DFT results

AlNbO4 [P2/c] by PBEsol -> average electron effective mass 1.34 m₀
GeSi5C2 [Amm2], on the lattice of SnSi5C2 by PET-OMAD-S (machine-learned potential) -> lowest zone-center optical phonon frequency (negative if imaginary) 91.34 cm-1
Ta4Nb3 [P6/mmm] by MACE-MPA-0 (machine-learned potential) -> lowest zone-center optical phonon frequency (negative if imaginary) 43.52 cm-1
CdHgSeS [Cc] by HISS -> average electron effective mass 0.11 m₀
MnAlPb [I4mm] by r2SCAN (remark: doubtful: it relaxed to a cell whose proportions differ from the given one's by over 8%; without LO-TO splitting) -> highest optical phonon frequency at Γ 227 cm-1
PtNi2Ga [P4/mmm] by PBEsol -> lowest zone-center optical phonon frequency (negative if imaginary) 115.7 cm-1
Sr2Mg2PdPtSi4 [C222] by PET-OMat-S (machine-learned potential) -> atomic volume 20 Å³/atom
Mg2Y2LuIn [P-3m1], biaxially strained by +1.5% in the (0001) plane, cell otherwise fixed by r2SCAN+SOC -> DOS within ~0.2 eV of E_F 0.731 states/eV per atom, strain energy E_s 5.215 meV atom⁻¹, average in-plane stress (tensile positive) 2.027 GPa